First-principles data

Compound  Symmetry  Method  Result
CoFe$_{14}$Mn  Cmmm  DFT-r2SCAN  principal EFG component V$_{zz}$ at the Mn site 1.11 ×10²¹ V/m²; (V$_{xx}$ − V$_{yy}$)/V$_{zz}$ at the Mn site 0.40; size of the Mn NMR quadrupolar coupling C$_Q$ 8.86 MHz; highest NQR transition frequency for Mn 2.58 MHz; principal EFG component V$_{zz}$ at the Co site 0.57 ×10²¹ V/m²; (V$_{xx}$ − V$_{yy}$)/V$_{zz}$ at the Co site 0.82
EuNi2As2  I4/mmm  DFT-r2SCAN  imaginary dielectric function ε$_2$ (interband only) at 0.5 eV 60; imaginary dielectric function ε$_2$ (interband only) at 0.75 eV 47; imaginary dielectric function ε$_2$ (interband only) at 1 eV 26; imaginary dielectric function ε$_2$ (interband only) at 1.25 eV 17; imaginary dielectric function ε$_2$ (interband only) at 1.5 eV 18; imaginary dielectric function ε$_2$ (interband only) at 2 eV 13
Ti5Te8  C2/m  r2SCAN+rVV10  max. atomic-sphere spin moment m$_s$ 0.68 Bohr magnetons
SnFe$_3$Zr$_2$  P6$_3$/mmc  DFT-r2SCAN  principal EFG component V$_{zz}$ at the Zr site -1.90 ×10²¹ V/m²; (V$_{xx}$ − V$_{yy}$)/V$_{zz}$ at the Zr site 0.00; size of the Zr NMR quadrupolar coupling C$_Q$ 8.08 MHz; highest NQR transition frequency for Zr 2.42 MHz; principal EFG component V$_{zz}$ at the Fe site -4.29 ×10²¹ V/m²; (V$_{xx}$ − V$_{yy}$)/V$_{zz}$ at the Fe site 0.38
CuNi$_4$Y$_2$As$_3$  P$\bar{4}$m2  DFT-r2SCAN  principal EFG component V$_{zz}$ at the Y site -1.72 ×10²¹ V/m²; (V$_{xx}$ − V$_{yy}$)/V$_{zz}$ at the Y site 0.17; principal EFG component V$_{zz}$ at the Cu site 0.96 ×10²¹ V/m²; (V$_{xx}$ − V$_{yy}$)/V$_{zz}$ at the Cu site 0.00; size of the Cu NMR quadrupolar coupling C$_Q$ 5.13 MHz; highest NQR transition frequency for Cu 2.56 MHz
PuBe$_2$RbCl$_8$  R$\bar{3}$  DFT-HSE06  computed E$_g$^dir 3.63 eV
SnCu$_3$Ba$_4$O$_9$  Pm$\bar{3}$n  r2SCAN+U  Bader volume averaged over Ba sites 22.6 Å^3; Bader volume averaged over Cu sites 12.9 Å^3; Bader volume averaged over Sn sites 9.5 Å^3; Bader volume averaged over O sites 12.9 Å^3
BaSm2Se4  Pnma  r2SCAN+rVV10  cell volume per atom 29.8 Å³ per atom
Zr$_2$YAs$_3$  Immm  DFT-r2SCAN  (ρλ)_max (worst transport axis) 18.9 ×10⁻¹⁶ Ω m²
PuRhMgO$_6$  P$\bar{3}$1c  r2SCAN+U  heat of formation -2.10 eV per atom
AgGa14Al  P4/mmm  DFT-r2SCAN  bulk modulus 63 GPa
Rb2O2  Immm  DFT-r2SCAN  size of the O NMR quadrupolar coupling C$_Q$ 18.4 MHz; highest NQR transition frequency for O 5.52 MHz